DFT results

When a (110) slab of ScAg8Zn2 (space group #12) (7.9 Å thick film) is calculated with PBEsol, the work function is 4.41 eV.
When Pd7SnGe2 (space group #139) is calculated with rev-vdW-DF2 (remark: doubtful: it includes the strain energy of another functional's geometry), the formation energy per atom is -0.37 eV per atom.
We ran TM on TiCoGa2 (space group #63) and found that its electronic density of states near the Fermi level (within about 0.2 eV) is 0.546 states/eV per atom.
When ZrTi3O8 (space group Pm) is calculated with r2SCAN, the optical transition energy (median) is 6.639 eV and the energy relative to the composition-weighted average of TiO2 and ZrO2 in their Pnma forms is 30.54 meV per atom.
When Co2Cu2Ag3Al (space group #99) is calculated with MACE-MPA-0 (machine-learned potential) (remark: doubtful: the cell and its end members may not have kept one structure), the energy relative to the composition-weighted average of Co2Cu5Al and Co2Ag5Al in their Pmm2 forms is 47.70 meV per atom.
When a (111) slab of Rb2PdF6 (space group #225) (9.9 Å thick film) is calculated with sX-LDA, the ionisation energy is 9.85 eV.
When a (010) slab of TlMnCl3 (space group #62) (3.8 Å thick film) is calculated with r2SCAN, the ionisation energy is 6.46 eV.
We ran MACE-MPA-0 (machine-learned potential) on GeSeTe (space group #156) (remark: doubtful: it includes the strain energy of another functional's geometry) and found that its formation energy per atom is -0.05 eV per atom.
We ran AM05 on a Ta_Ca center in CaMgLa2 (space group #123) (1 of 8 replaced) (remark: doubtful: it includes the strain energy of another functional's geometry) and found that its substitutional energy is 2.19 eV.
We ran r2SCAN on Te substituting for As (site 1 of 2) in Al7P5As2 (space group R3m) (1 in 8) and found that its lattice parameter along the a axis is 3.923 Å, its lattice parameter c is 67.23 Å, its average distance from the impurity site to the 4 nearest atoms is 2.651 Å and its ΔV/V (per-atom volumes) is 0.652 %.
We ran PBEsol on a Se_Te center in Cu3TaTe4 (space group #215) (1 of 16 replaced) and found that its substitutional energy is -0.50 eV.
When a neutral O_i center in WC-type ZrSe (54-site supercell) is calculated with BEEF-vdW, the electronic density of states near the Fermi level (within about 0.4 eV) is 0.195 states/eV per atom.
When a (010) slab of Pb5Sn2Se7 (space group #12) (13.4 Å thick film) is calculated with HISS, the E_vac − E_CBM is 3.47 eV.
When a neutral Sn_S center (next to 3 Sn) in a sheet of HfSn2S3Se3 (pure-element reservoirs, 27-atom supercell) is calculated with HSE06 (remark: doubtful: it includes the strain energy of another functional's geometry), the E_f is 1.42 eV.
When a neutral V_Ba center in BaSn2F5I (space group #51) (pure-element reservoirs, 36-atom supercell) is calculated with optPBE-vdW (remark: doubtful: it includes the strain energy of another functional's geometry), the E_f is 9.37 eV.
We ran HSE06 on the (110) surface of RuCoCuAl (space group F-43m) (6.1 Å film) (remark: doubtful: the cell's symmetry or starting geometry may have kept it from a lower structure) and found that its total magnetic moment per atom is 0.66 μ_B/atom.
When a (001) slab of ScSe2 (space group #12) (5.2 Å thick film) is calculated with HISS, the ionisation energy is 6.24 eV.
We ran vdW-DF2 on a 2D form of ZrP2O6F2 (space group #164) (1L nanosheet) and found that its E_vac − E_CBM is 4.42 eV.
We ran r2SCAN on a neutral N_B center in CsBC4N4 (space group #88) (40-site supercell) and found that its average nearest-neighbor outward relaxation at the defect site is 0.072 Å and its displacement d_max of the most displaced host atom is 1.002 Å.
When a neutral In vacancy in Ba2LuInSe5 (space group P21) (36-atom cell, from the pure elements) is calculated with N12 (remark: doubtful: it includes the strain energy of another functional's geometry), the E_f is 3.08 eV.
When PNO (space group #9) is calculated with GW (G0W0@r2SCAN), the theoretical largest spacing between adjacent energy levels near the Fermi level is 7.631 eV and the theoretical energy of the lowest unoccupied state relative to the highest occupied state is 7.631 eV.
When a neutral P_Ga center (next to 4 As) in InGa4P2As3 (space group #119) (pure-element reservoirs, 50-atom supercell) is calculated with PET-OMAD-S (machine-learned potential), the E_f is 1.88 eV.
When an As_Te center (site 3 of 5) in a sheet of In2Ga4Te5Se (1 of 15 replaced) is calculated with r2SCAN (remark: doubtful), the work function is 5.32 eV.
We ran HSE06 on Sr3Pt4Ge2 (space group C2/m) (remark: doubtful: it includes the strain energy of another functional's geometry) and found that its formation energy per atom is -0.90 eV per atom.